amorphous SiBCN with 8% H (modelled as Si28B24N54C8H10), reaction B-N + HBr → B-Br + H-N of one molecule with one B-N bond, at one 1.46 Å bond picked for a low transition state, with the attacked B bonded to 2 N and 1 C, and the leaving N to 1 B and 2 Si at angles of 109° and 114° to the bond by r2SCAN+rVV10 (remark: this method missed its lab check on reaction energies; the glass is a bond-switching model; this glass's gap and easiest reactions may be those of defects; the molecule falls apart with no barrier; the attacked bond doesn't fully break) → reaction energy (from the free gas and the empty glass, negative if favourable) -1.21 eV
low quartz (SiO2), Mg_Si–Mg_Si pair, in its lowest form at each charge by HSE06 (remark: not checked against measurements) → change in formation energy at a hydrostatic volume change of -1.5% (charge -2, Fermi level at the valence band top) 85 meV, change in formation energy at a hydrostatic volume change of +1.5% (charge -2, Fermi level at the valence band top) -88 meV, change in formation energy at +2% biaxial strain in the (001) plane (charge -2, Fermi level at the valence band top) -171 meV, change in formation energy at +1% strain under uniaxial stress along [100] in the most favourable orientation (charge -2, Fermi level at the valence band top) -96 meV
ligand-exchange pathway from MoOCl3 + Al(C2H5)3 to MoO(C2H5)Cl2 + Al(C2H5)2Cl in the gas phase by ωB97X-D3(BJ) → Mo-Cl distance (reacting bond in the first reactant) 2.24 Å, Mo-Cl Mayer bond order (reacting bond in the first reactant) 1.09, Hirshfeld charge on the Mo in the first reactant 0.76 e, Al-C distance (reacting bond in the second reactant) 1.96 Å, Al-C Mayer bond order (reacting bond in the second reactant) 1.03, Hirshfeld charge on the Al in the second reactant 0.57 e
ligand-exchange pathway from GeH4 + SiH2I2 to GeH3I + SiH3I in the gas phase by CCSD(T)//ωB97X-D3(BJ) (remark: not checked against measurements; its basis overbinds saddles with such heavy atoms, so the barrier is probably too low) → activation enthalpy at 298 K (from separated reactants, singlet path) 182.3 kJ/mol
1L WSe2 covered by amorphous HfO2, Se atom (bonded to 3 W at 2.50 Å; 3.5 Å from the defect's centre; 1.4 Å into the monolayer WSe2 from the other interface) at a Se vacancy (charge -1; spin moment 1 μB; 1.6 Å into the monolayer WSe2 from the interface) in a stack by PBEsol ΔSCF on HSE06+D3(BJ) geometries (remark: atoms' shifts narrowly missed their lab check; one small model of the interface) → initial-state part of the Se 3d shift (relative to the mean line inside the monolayer WSe2 without the defect) -0.56 eV, final-state (screening) part of the Se 3d shift (relative to the mean line inside the monolayer WSe2 without the defect) 0.05 eV
MFM capacitor of tetragonal (P4mm) PbZr0.5Ti0.5O3 (001) with its Ir-terminated IrAl(001) top and bottom electrodes shorted, 17 cation planes thick, ending in (Zr,Ti)O2, ordered alloy, CsCl-type IrAl strained to fit the film, abrupt single-domain model, at the interface that the polarization points away from by r2SCAN+rVV10 (remark: not checked against measurements; the electrode is strained by up to 5.7%) → areal density of contacts from the film's Ti to the electrode's Ir 12.6 per nm², shortest length of contacts from the film's Ti to the electrode's Ir 3.13 Å, mean length of contacts from the film's Ti to the electrode's Ir 3.13 Å
bilayer of GaSe-type GaInSe2 (Se-Ga-In-Se from the bottom) sliding from AbbA BccB to AbbA CaaC stacking, sites lettered from the bottom, anions in capitals by optB86b-vdW (remark: not checked against measurements) → lattice constant (fixed at the lone layer's) 3.893 Å, change in the electrostatic potential step (vacuum above minus below) 35.1 mV, switchable 2D polarization (half the magnitude of the change in the vertical dipole per area) 0.156 pC/m
gas-phase ion-pair formation e⁻ + HfF(NMe2)2 → HfF(NMe2)⁻ + NMe2⁺ (rearranged) + e⁻ by r2SCAN-D4//ωB97X-D3(BJ) (remark: not checked against measurements) → thermochemical threshold energy at 0 K 9.46 eV